Calculated properties

[HSE06] Bi on S's site in free-standing monolayer 1T-HfS2 (remark: such values missed their lab check): transition level above valence band (0/-1) = 1.72 eV, transition level below conduction band (0/-1) = 0.46 eV, transition level relative to the vacuum level (0/-1) = -5.34 eV
[HSE06] substitutional N on the O site in amorphous In-Zn-O (In:Zn = 2:1), at an O site originally bonded to In at 2.09 Å, In at 2.22 Å, In at 2.25 Å, Zn at 2.47 Å (remark: a learned potential made the glass; not checked against measurements, and a related check on crystals missed; one site in one model; includes a lasting rearrangement of the glass): transition level above valence band (+1/-1) = 1.93 eV
[r2SCAN with HSE06 band edges] α-calcium fluoride, substitutional arsenic on the calcium site (remark: a charge may not be stable; the host's gap may be too narrow): transition level above valence band (-1/-2) = 7.20 eV, transition level below conduction band (-1/-2) = 2.24 eV
[G₀W₀@r2SCAN + r2SCAN relaxation energies] zirconium dioxide (Pca21), substitutional tungsten on the zirconium site (remark: spin-orbit coupling matters here, and is left out; less sure for a partly filled d or f shell; the host's gap may be too narrow; not converged with the cell's size; not checked against measurements): transition level above valence band (+2/+1) = 3.09 eV
[r2SCAN+rVV10 + spin-orbit coupling] Ge on Mo's site in free-standing monolayer 2H-MoSe2 (remark: such values missed their lab check): transition level above valence band (+1/0) = -0.04 eV, transition level below conduction band (+1/0) = 1.50 eV, transition level relative to the vacuum level (+1/0) = -5.52 eV, transition level above valence band (0/-1) = 0.76 eV, transition level below conduction band (0/-1) = 0.70 eV, transition level relative to the vacuum level (0/-1) = -4.72 eV
[r2SCAN with HSE06 band edges] quartz (silica) (P3221), substitutional copper on the silicon site (remark: less sure for a partly filled d or f shell; the carriers may be the host's own; a charge may not be stable; the host's gap may be too narrow; this method missed its lab check): transition level above valence band (+1/0) = 0.82 eV, transition level below conduction band (+1/0) = 6.98 eV
[DD-r2SCAN] diamond-cubic germanium, substitutional platinum dopant, net spin 0 μB at charge 0 and 1 μB at charge -1 (remark: the spin is unsure): transition level above valence band (0/-1) = 0.46 eV, transition level below conduction band (0/-1) = 0.24 eV [experimental value: Ge (Fd-3m): defect level above the valence band = 0.04 eV (for Pt, acceptor), defect level below the conduction band = 0.2 eV (for Pt, acceptor, upper level, substitutional, Hall effect)]
[DD-RSH-CAM] PZT 50/50 (R3m), tungsten interstitial (remark: a lower state may be missing; spin-orbit coupling matters here, and is left out; less sure for a partly filled d or f shell; this method missed its lab check): transition level above valence band (+1/-2) = 3.49 eV, transition level below conduction band (+1/-2) = 0.90 eV
[HISS] β-silicon nitride (P63/m), substitutional magnesium on the silicon site next to a vacant nitrogen site, on the N site with 3 Si neighbours at a mean 1.73 Å, net spin 1 μB at charge 0 and 0 μB at charge -1 (remark: one charge is never the lowest (negative U); this method missed its lab check): transition level above valence band (0/-1) = 1.56 eV, transition level below conduction band (0/-1) = 5.06 eV
[HISS] 4H-silicon carbide, substitutional arsenic on the silicon site next to a vacant carbon site, on the hexagonal site of Si and the quasi-cubic site of C, net spin 1 μB at charge 0 and 0 μB at charge -1 (remark: this method missed its lab check): transition level above valence band (0/-1) = 2.82 eV, transition level below conduction band (0/-1) = 0.86 eV
[HSE06] zincblende gallium arsenide (F-43m), substitutional germanium on the arsenic site (remark: spin-orbit coupling matters here, and is left out; may be too deep; not checked against measurements): transition level above valence band (0/-1) = 0.18 eV, transition level below conduction band (0/-1) = 1.18 eV [experimental value: GaAs (F-43m): defect level above the valence band = 0.04 eV (for Ge, acceptor, Ge on As site), defect level above the valence band = 0.0404 eV (for Ge, acceptor, on As site)]
[r2SCAN+rVV10 with HSE06 band edges] In3AlAs4 (P-43m), Ni on Al's site, an ordered alloy (remark: spin-orbit coupling matters here, and is left out; less sure for a partly filled d or f shell; this method missed its lab check): transition level above valence band (0/-1) = 0.56 eV, transition level below conduction band (0/-1) = 0.48 eV
[HSE06] 2H-MoTe2 (P63/mmc), Sb on Mo's site (remark: a charge may not be stable; this method missed its lab check): transition level above valence band (-1/-2) = 1.01 eV, transition level below conduction band (-1/-2) = 0.20 eV
[r2SCAN with HSE06 band edges] C (Fd-3m), Hf on C's site (remark: spin-orbit coupling matters here, and is left out; less sure for a partly filled d or f shell; the host's gap may be too narrow): transition level above valence band (+1/0) = 0.72 eV, transition level below conduction band (+1/0) = 4.57 eV
[dielectric-dependent range-separated hybrid r2SCAN] Ag_Sn point defect in suspended monolayer SnO (remark: the defect holds the carrier little better than the perfect sheet does; such values missed their lab check): transition level above valence band (+1/0) = 0.93 eV, transition level below conduction band (+1/0) = 4.69 eV, transition level relative to the vacuum level (+1/0) = -6.12 eV, transition level above valence band (-1/-2) = 4.99 eV, transition level below conduction band (-1/-2) = 0.63 eV, transition level relative to the vacuum level (-1/-2) = -2.06 eV
[r²SCAN] monoclinic HfO2 (P21/c), interstitial Mo, in its lowest form at each charge (remark: the spin is unsure; not checked against measurements): transition level above valence band (+1/0) = 3.59 eV, pressure coefficient of the transition level's height above the valence band (+1/0) = 0 meV/GPa, pressure coefficient of the transition level's depth below the conduction band (+1/0) = 5 meV/GPa
[DD-PBE0 on r2SCAN geometries] an extra Rh atom in amorphous SiO2, mean over cells' lowest sites (remark: not checked against measurements; a learned potential made the glass): transition level above valence band (+3/+2) = 0.84 eV, transition level above valence band (+2/+1) = 3.14 eV, transition level above valence band (+1/0) = 6.81 eV, transition level above valence band (0/-1) = 7.79 eV
[DD-RSH-CAM + a hydrogenic model with r2SCAN's band mass] wurtzite indium nitride, carbon interstitial (remark: an unsure finite-size correction; a lower state may be missing; this method missed its lab check): transition level above valence band (+1/0) = 0.68 eV, transition level below conduction band (+1/0) = 0.00 eV
[r²SCAN] diamond cubic Si (Fd-3m), interstitial Cl, in its lowest form at each charge: transition level above valence band (+1/0) = 0.72 eV, pressure coefficient of the transition level's height above the valence band (+1/0) = -15 meV/GPa, pressure coefficient of the transition level's depth below the conduction band (+1/0) = -3 meV/GPa
[HSE06] cubic dysprosia, substitutional silicon on the dysprosium site, on the 24d site with 6 O neighbours at a mean 2.28 Å (remark: the host's gap may be too narrow; this method missed its lab check; 4f levels left out): transition level above valence band (+1/0) = 4.85 eV, transition level below conduction band (+1/0) = 0.62 eV
[HSE06] interstitial O in amorphous InGaZnO4 of low density (5.24 g/cm³), at a site where it rests at charge 0 as a peroxide ion, with O bonded to Ga at 1.91 Å, Ga at 1.95 Å, and O bonded to In at 2.17 Å (remark: a learned potential made the glass; not checked against measurements, and a related check on crystals missed; one site in one model): transition level above valence band (0/-2) = 1.62 eV
[r²SCAN] hexagonal lanthana (P-3m1), substitutional zirconium on the lanthanum site, in its lowest form at each charge (remark: not checked against measurements): transition level above valence band (+1/-1) = 4.03 eV, pressure coefficient of the transition level's height above the valence band (+1/-1) = 19 meV/GPa, pressure coefficient of the transition level's depth below the conduction band (+1/-1) = -17 meV/GPa
[DD-r2SCAN] disilicon dinitride oxide (Cmc21), vacant nitrogen site, net spin 0 μB at charge +3 and 1 μB at charge +2 (remark: the same atoms are lower as another defect; one charge is never the lowest (negative U)): transition level above valence band (+3/+2) = 1.60 eV, transition level below conduction band (+3/+2) = 6.45 eV
[DD-RSH-CAM] rutile titanium dioxide (P42/mnm), substitutional lithium on the titanium site: transition level above valence band (+1/0) = 0.95 eV, transition level below conduction band (+1/0) = 3.14 eV
[r2SCAN+rVV10] an adatom of Cl on free-standing monolayer MoSi2N4 (remark: such values missed their lab check): transition level above valence band (+1/0) = -0.21 eV, transition level below conduction band (+1/0) = 2.11 eV, transition level relative to the vacuum level (+1/0) = -5.68 eV, transition level above valence band (0/-1) = 0.63 eV, transition level below conduction band (0/-1) = 1.27 eV, transition level relative to the vacuum level (0/-1) = -4.84 eV
[G₀W₀@r2SCAN + r2SCAN relaxation energies] BN (F-43m), interstitial Ni (remark: a lower state may be missing; less sure for a partly filled d or f shell; a charge may not be stable; the host's gap may be too narrow; not converged with the cell's size; not checked against measurements): transition level above valence band (0/-2) = 6.11 eV
[HSE06] corundum (aluminum oxide), substitutional chromium on the aluminum site, net spin 1 μB at charge +2 and 2 μB at charge +1: transition level above valence band (+2/+1) = 0.22 eV, transition level below conduction band (+2/+1) = 7.90 eV
[HSE06] 2H-aluminum nitride, substitutional magnesium on the aluminum site next to a hydrogen interstitial, in its lowest form at each charge (remark: the pair may not be bound; not checked against measurements): transition level above valence band (0/-2) = 3.99 eV, pressure coefficient of the transition level's height above the valence band (0/-2) = 8 meV/GPa, pressure coefficient of the transition level's depth below the conduction band (0/-2) = 35 meV/GPa
[HSE06] S vacancy in freestanding monolayer 2H-MoS2 (remark: such values missed their lab check): transition level above valence band (+1/0) = -0.15 eV, transition level below conduction band (+1/0) = 2.37 eV, transition level relative to the vacuum level (+1/0) = -6.52 eV, transition level above valence band (0/-1) = 1.75 eV, transition level below conduction band (0/-1) = 0.47 eV, transition level relative to the vacuum level (0/-1) = -4.62 eV
[DD-RSH-CAM] tetragonal PTO (P4mm), molybdenum interstitial (remark: a lower state may be missing; less sure for a partly filled d or f shell; an unsure finite-size correction; this method missed its lab check): transition level above valence band (+6/+5) = 0.76 eV, transition level below conduction band (+6/+5) = 3.12 eV
[dielectric-dependent range-separated hybrid r2SCAN] carbon substituting for sulfur in a free-standing 2H Janus WSSe single layer (remark: such values missed their lab check): transition level above valence band (0/-1) = 1.65 eV, transition level below conduction band (0/-1) = 1.11 eV, transition level relative to the vacuum level (0/-1) = -4.46 eV, transition level above valence band (-1/-2) = 2.88 eV, transition level below conduction band (-1/-2) = -0.12 eV, transition level relative to the vacuum level (-1/-2) = -3.23 eV
[r2SCAN+rVV10 + spin-orbit coupling] K adatom on a freestanding 2H-WS2 monolayer (remark: a shallow level, mostly set by the cell's size; depends on the cell's size; such values missed their lab check): transition level above valence band (+1/0) = 1.34 eV, transition level below conduction band (+1/0) = 0.37 eV, transition level relative to the vacuum level (+1/0) = -4.38 eV